Computed values

| compound | space group | method | result |
|---|---|---|---|
| monoclinic Ag1 I12 K5 Pb3 | Pm, No. 6 | HSEsol | formation energy -1.09 eV per atom |
| monoclinic Ba1 O4 Tb2 | P2₁/m, No. 11 | r2SCAN | elongation of the equilibrium shape 1.06; flatness of the equilibrium shape 1.75; share of the equilibrium shape on its main form of face 44 %; mean surface energy of the equilibrium shape 0.98 J/m²; formation energy of a 5 nm particle -3.426 eV per atom |
| trigonal B16 Li2 Mg1 N16 Se14 Sn6 | P3, No. 143 | HSE06 | calculated band gap 1.52 eV |
| trigonal Co1 Si1 Tc2 V2 | P-3m1, No. 164 | r2SCAN | formation energy -0.48 eV per atom |